Calculated properties

Task: estimate the r²SCAN ΔSCF result for an O atom (of a hydroxyl; neighbours In at 2.12 Å (which has 6 O), In at 2.20 Å (5 O); H at 0.968 Å; 0.97 Å from the defect) at an O vacancy holding two H (charge +2; as one H on metal and a hydroxyl; the missing O was bonded to 3 In; nearest metals In at 1.8 Å, In at 2.3 Å, In at 2.3 Å, In at 3.2 Å and In at 3.6 Å) in amorphous multicomponent oxide with In, Ga and Zn cations in a mole ratio of 10:1:1 (remark: a learned potential made the glass; without the cell's charged background, about 0.2 eV higher per unit of positive charge).
Answer: core-level O 1s binding-energy shift (relative to its element's mean in the defect-free film) 1.70 eV